First-principles data

Task: estimate the r²SCAN+rVV10 result for an unsupported 8-cation-layer (011) slab cleaved from ferroelectric o-ZrO$_{2}$ (Pca21) (polar axis c, in-plane lattice relaxed, with areas as cut, with 1 × (OH⁻ added on the positive face and H⁺ added on the negative face) per 38 Å² cell) (remark: not checked against measurements).
Answer: interlayer spacing between cation layers 7 and 8 (numbered from the positively polarized surface) 1.638 Å

Task: estimate the HSE result for an N vacancy near the interface of Si4O5N2 on Si(001) (1.9 Å into the amorphous Si4O5N2 from interface 2, at a site bonded to 3 Si) (remark: one site in one model; one charge is only metastable; a lower state of another sort isn't counted; this method missed its lab check).
Answer: vertical charge transition level above the Si VBM (charge -1 → 0) 1.02 eV, relaxation energy after the vertical transition from charge -1 to 0 0.42 eV and total mass-weighted displacement, 0/-1 2.1 amu^½ Å

Q: What does r²SCAN give for an O atom (bonded to 2 In and 1 Zn; 2.73 Å from the defect) at an O vacancy (charge 0; the missing O was bonded to 1 In, 2 Ga and 1 Zn; nearest metals Zn at 1.7 Å, Ga at 1.8 Å, Ga at 1.9 Å, In at 2.5 Å and Zn at 3.7 Å) in reduced-density amorphous InGaZnO$_{4}$ (ρ = 5.24 g cm⁻³) (remark: not checked against measurements; a learned potential made the glass; with the core hole its sign may differ)?
A: The initial-state O 1s binding energy relative to the average for oxygen in the defect-free film is -0.44 eV and the O 1s BE shift (initial state only, same atom, defective minus pristine) is -0.18 eV.

Task: estimate the LAK on r²SCAN geometries result for the nearest metal to an H on metal at an O vacancy holding two H (charge 0) in amorphous In-Ga-O with In:Ga = 1:1 (remark: such values missed their lab check; a learned potential made the glass; some sites include a lasting rearrangement of the glass).
Answer: average magnitude of C_Q(⁷¹Ga) over 6 such Ga sites 20.1 MHz, ⁷¹Ga QCC magnitude (C_Q), min. of 6 sites where the metal is Ga 12.3 MHz, max abs(C_Q) of ⁷¹Ga for 6 sites with Ga as that atom 31.1 MHz and 1σ site-to-site scatter of the unsigned ⁷¹Ga quadrupole coupling C_Q (e²qQ/h) for 6 sites where the atom in question is Ga 6.5 MHz

Task: estimate the DD-r²SCAN result for Hg$_{\mathrm{Si}}$ in beta-silicon nitride (P6$_{3}$/m, No. 176) (net spin 2 μB at charge 0 and 1 μB at charge -1) (remark: such values missed their lab check).
Answer: relaxation energy in charge state 0, from the equilibrium geometry of charge state -1 0.63 eV, S (q = 0, from the q = -1 geometry) 25, ħω_eff, charge state q = 0, along the 0/-1 configuration coordinate 18 meV, relaxation energy in charge state -1, from the equilibrium geometry of charge state 0 0.77 eV, S (q = -1, from the q = 0 geometry) 28 and ħω_eff, charge state q = -1, along the 0/-1 configuration coordinate 21 meV

Q: What does DD-r²SCAN give for Ru$_{\mathrm{i}}$ in m-hafnium oxide (net spin 0 μB at charge 0 and 1 μB at charge -1, in a metastable form at charge 0) (remark: a lower electronic state was found; one charge is never the lowest (negative U); from an extrapolated curve; such barriers missed their lab check, and real ones can be far lower)?
A: The classical activation energy for electron capture at charge 0, from the CC diagram is 0.00 eV.

Q: What does r²SCAN+rVV10 give for anatase TiO2 with 3 Sc for Ti and 1 interstitial Sc in 16 formula units (lowest arrangement found, stress-free, space group P1) (remark: not checked against measurements)?
A: The smallest lattice constant is 3.836 Å, the intermediate unit-cell length is 3.909 Å, the length of the longest cell axis is 9.550 Å, the V$_{cell}$/Z is 35.80 Å3 and the largest atomic shift from an ideal position is 0.48 Å.

Q: What does PBEsol ΔSCF on r²SCAN+rVV10 geometries give for a Cl atom (bonded to 3 Ir of the surface; one of 2 alike) of reacted SOCl2 (split into OS (on Ir) and 2 × Cl (on Ir)) on bare Ir(111) (coverage 0.98 per nm²) (remark: not checked against measurements; other products may be lower)?
A: The Cl 2p3/2 binding energy plus the adsorbate-free surface's work function minus the 2p3/2 binding energy of Cl bonded to S in gaseous SOCl$_{2}$ is -1.95 eV.